Simulation summary

We ran DFT (PBE) on the (110) facet of ZrGeTe$_{4}$ (Cmc2$_{1}$) (11.6 Å film) and found that its surface energy is 0.50 J/m^2.
When the (110) surface of RuCuAl2 (Cmme) (4.3 Å film) is calculated with DFT (PBE), the WF is 4.64 eV.
When the neutral Va$_\text{Te}$ defect (site 2 of 6) in a sheet of ScBiSb$_{2}$Te$_{6}$ (20-atom cell) is calculated with HSE06 hybrid DFT (remark: doubtful), the ionization potential is 5.13 eV.
We ran DFT (PBEsol) on the (001) facet of RuCo$_{4}$ (C2/m) (5.3 Å film) and found that its surface energy is 3.15 J/m^2.
We ran SevenNet-0 (machine-learned potential) on Cs2H2SeSO8 (Pc, #7) and found that its B$_{0}$ is 13 GPa.
When the (001) facet of Zn$_{2}$C (P4$_{2}$/mnm) (6.6 Å film) is calculated with DFT (PBEsol), the D(E) averaged from about 0.2 eV below to about 0.2 eV above E$_{F}$ is 0.225 states/eV per atom.
We ran DFT (PBEsol) on vacancy-ordered double perovskite Rb$_{2}$TeBr$_{6}$ (Fm-3m) and found that its average volume per atom is 34.4 Å3/atom.
We ran DFT (PBE) on the Zr$_\text{Ti}$ defect (site 2 of 4) in Ti$_{7}$CN$_{6}$ (R-3m) (4.76% Zr) and found that its D(E) averaged from about 0.4 eV below to about 0.4 eV above E$_{F}$ is 0.379 states/eV per atom.